First-principles data

crystal; symmetry; theory; remark; enthalpy of formation [eV per atom]
ordered Ga0.5Al0.5P; #10; PET-OMAD-S (machine-learned potential); -; -0.29
ordered ZnSe0.25S0.5Te0.25; #25; BEEF-vdW; doubtful: it relaxed to a cell whose proportions differ from the given one's by over 8%; -0.52